amorphous fluorinated silicon oxide (SiOF) with 7 at.% fluorine (simulation cell Si36F8O68), reaction Si-O + H2 → Si-H + H-O of one molecule with one Si-O bond, at one 1.62 Å bond picked for a low transition state, with the attacked Si bonded to 1 F and 3 O, and the leaving O to 2 Si at an angle of 135° to the bond, in the product | r2SCAN+rVV10 (remark: the glass is a bond-switching model) | QTAIM charge of the attacked Si center 3.12 e | Bader charge of the leaving oxygen -1.46 e | partial charge (Bader) on the attacking H of the molecule -0.63 e | QTAIM charge of the transferred H atom 0.66 e
OSG (SiCOH) with a Si-CH2-Si to Si-O-Si ratio of 1:3 (Si32C16O48H32 cell), reaction Si-C + NH3 → Si-NH2 + H-C of one molecule with one Si-C bond, in the cleavage product of one 1.86 Å bond selected for a low-lying TS, attacked Si originally coordinated to 2 O and 2 C, departing C to 2 H and 2 Si at 105°, 106° and 126° relative to that bond | r2SCAN+rVV10 (remark: the glass is a bond-switching model) | QTAIM charge of the attacked Si center 3.12 e | Bader charge of the leaving carbon -0.72 e | partial charge (Bader) on the molecule's N -1.65 e | QTAIM charge of the transferred H atom 0.04 e
glassy Si2N2O, reaction Si-N + NH3 → Si-NH2 + H-N of one molecule with one Si-N bond, in the absence of the molecule, at one typical unreacted 1.72 Å bond, where the Si to be attacked has 4 N ligands and the leaving N binds 3 Si at 118° and 128° to that bond | r2SCAN+rVV10 (remark: a learned potential made the glass) | QTAIM charge of the attacked Si center 3.10 e | Bader charge of the leaving nitrogen -2.32 e
a-SiCN:H (39 at.% H, Si36N22C28H54), reaction Si-H + HF → Si-F + H2 of one molecule with one Si-H bond, at one 1.47 Å bond picked as typical, with the attacked Si bonded to 1 H and 3 N, and the leaving H to 1 Si, with the molecule beside it, before it reacts | r2SCAN+rVV10 (remark: the glass is a bond-switching model) | QTAIM charge of the attacked Si center 2.98 e | Bader charge of the leaving hydrogen -0.66 e | partial charge (Bader) on the molecule's F -0.80 e | QTAIM charge of the transferred H atom 0.70 e
amorphous SiOₓ with x = 1.75 (modelled as Si40O70), reaction Si-Si + HF → Si-F + H-Si of one molecule with one Si-Si bond, at one 2.37 Å bond picked for a low transition state, with the attacked Si bonded to 3 O and 1 Si, and the leaving Si to 3 O and 1 Si at angles of 107°, 110° and 112° to the bond, at the transition state | r2SCAN+rVV10 (remark: the glass is a bond-switching model; other bonds change too; the highest of 2 saddles; a higher saddle may lie on the way) | QTAIM charge of the attacked Si center 3.06 e | Bader charge of the leaving silicon 3.07 e | partial charge (Bader) on the molecule's F -0.74 e | QTAIM charge of the transferred H atom -0.59 e
organosilicate glass (SiCOH) with two methyl groups to three Si (modelled as Si27C18O45H54), reaction Si-CH3 + HCl → Si-Cl + CH4 of one molecule with one Si-CH3 bond, at one 1.84 Å bond picked as typical, with the attacked Si bonded to 3 O and 1 C, and the leaving C to 3 H and 1 Si at angles of 107°, 112° and 113° to the bond, in the product | r2SCAN+rVV10 (remark: the glass is a bond-switching model) | QTAIM charge of the attacked Si center 3.20 e | partial charge (Bader) on the molecule's Cl -0.77 e
hydrogenated silicon nitride glass (SiN:H, H atomic fraction 20%) represented by Si44N62H26, reaction Si-H + CH3OH → Si-OCH3 + H2 of one molecule with one Si-H bond, at one 1.47 Å bond picked for a low transition state, with the attacked Si bonded to 1 H and 3 N, and the leaving H to 1 Si, at the transition state | r2SCAN+rVV10 (remark: the glass is a bond-switching model) | QTAIM charge of the attacked Si center 3.03 e | Bader charge of the leaving hydrogen -0.48 e | partial charge (Bader) on the molecule's O -1.30 e | QTAIM charge of the transferred H atom 0.42 e
amorphous Si42C10O64 cell representing H-free SiOC with 9 at.% C, reaction Si-C + NH3 → Si-NH2 + H-C of one molecule with one Si-C bond, at one 1.97 Å bond picked as typical, with the attacked Si bonded to 3 O and 1 C, and the leaving C to 4 Si at angles of 100°, 110° and 111° to the bond, with the molecule beside it, before it reacts | r2SCAN+rVV10 (remark: the glass is a bond-switching model; other bonds change too) | QTAIM charge of the attacked Si center 3.12 e | Bader charge of the leaving carbon -2.71 e | partial charge (Bader) on the molecule's N -1.34 e | QTAIM charge of the transferred H atom 0.47 e
organosilicate glass (SiCOH) with one methyl group to each Si (modelled as Si22C22O33H66), reaction Si-O + H2O → Si-OH + H-O of one molecule with one Si-O bond, at one 1.62 Å bond picked for a low transition state, with the attacked Si bonded to 3 O and 1 C, and the leaving O to 2 Si at an angle of 152° to the bond, in the product | r2SCAN+rVV10 (remark: the glass is a bond-switching model) | QTAIM charge of the attacked Si center 3.14 e | Bader charge of the leaving oxygen -1.50 e | partial charge (Bader) on the molecule's O -1.49 e | QTAIM charge of the transferred H atom 0.66 e
hydrogenated amorphous silicon carbonitride (SiCN:H) with 21% H (modelled as Si46N32C26H28), reaction Si-N + HF → Si-F + H-N of one molecule with one Si-N bond, at one 1.79 Å bond picked as typical, with the attacked Si bonded to 3 N and 1 C, and the leaving N to 3 Si at angles of 116° and 120° to the bond, with the molecule beside it, before it reacts | r2SCAN+rVV10 (remark: the glass is a bond-switching model) | QTAIM charge of the attacked Si center 3.01 e | Bader charge of the leaving nitrogen -2.29 e | partial charge (Bader) on the molecule's F -0.81 e | QTAIM charge of the transferred H atom 0.70 e
glassy Hf2Si2O5N2, reaction Si-O + H2O → Si-OH + H-O of one molecule with one Si-O bond, at one 1.64 Å bond picked for a low transition state, with the attacked Si bonded to 3 O and 1 N, and the leaving O to 1 Si and 2 Hf at angles of 90° and 138° to the bond, before the molecule comes | r2SCAN+rVV10 (remark: a learned potential made the glass) | QTAIM charge of the attacked Si center 3.18 e | Bader charge of the leaving oxygen -1.52 e
glassy SiO2, reaction Si-O + H2S → Si-SH + H-O of one molecule with one Si-O bond, product state for one 1.64 Å Si–O bond chosen for a low-energy transition state, attacked Si bonded to 4 O, leaving O bonded to 2 Si with a bond angle of 128° | r2SCAN+rVV10 (remark: a learned potential made the glass) | QTAIM charge of the attacked Si center 3.12 e | Bader charge of the leaving oxygen -1.44 e | partial charge (Bader) on the molecule's S -0.65 e | QTAIM charge of the transferred H atom 0.65 e
silicon-rich hydrogenated amorphous silicon nitride (SiN:H) with 13% H (modelled as Si52N56H16), reaction Si-N + NH3 → Si-NH2 + H-N of one molecule with one Si-N bond, at one 1.75 Å bond picked for a low transition state, with the attacked Si bonded to 3 N and 1 Si, and the leaving N to 1 H and 2 Si at angles of 109° and 123° to the bond, with the molecule beside it, before it reacts | r2SCAN+rVV10 (remark: the glass is a bond-switching model) | QTAIM charge of the attacked Si center 2.76 e | Bader charge of the leaving nitrogen -1.96 e | partial charge (Bader) on the molecule's N -1.36 e | QTAIM charge of the transferred H atom 0.45 e
a-SiC:H with 42 at.% H (modeled as Si40C44H60), reaction Si-CH3 + HF → Si-F + CH4 of one molecule with one Si-CH3 bond, at one 1.88 Å bond picked as typical, with the attacked Si bonded to 1 H and 3 C, and the leaving C to 3 H and 1 Si at angles of 109°, 111° and 115° to the bond, before the molecule comes | r2SCAN+rVV10 (remark: the glass is a bond-switching model) | QTAIM charge of the attacked Si center 2.74 e | Bader charge of the leaving carbon -0.74 e
amorphous Si40O40N18C10H14 cell representing SiOCN with 11 at.% H, reaction Si-C + HF → Si-F + H-C of one molecule with one Si-C bond, at one 1.88 Å bond picked as typical, with the attacked Si bonded to 2 O, 1 N and 1 C, and the leaving C to 2 H and 2 Si at angles of 106°, 106° and 129° to the bond, in the product | r2SCAN+rVV10 (remark: the glass is a bond-switching model) | QTAIM charge of the attacked Si center 3.22 e | Bader charge of the leaving carbon -0.75 e | partial charge (Bader) on the molecule's F -0.87 e | QTAIM charge of the transferred H atom 0.02 e
glassy MgSiO3, reaction Si-O + HF → Si-F + H-O of one molecule with one Si-O bond, at one 1.7 Å bond picked as typical, with the attacked Si bonded to 4 O, and the leaving O to 2 Si and 1 Mg at angles of 110° and 111° to the bond, in the product | r2SCAN+rVV10 (remark: a learned potential made the glass; other bonds change too; the search may have missed a lower form) | QTAIM charge of the attacked Si center 3.21 e | Bader charge of the leaving oxygen -1.49 e | partial charge (Bader) on the molecule's F -0.91 e | QTAIM charge of the transferred H atom 0.65 e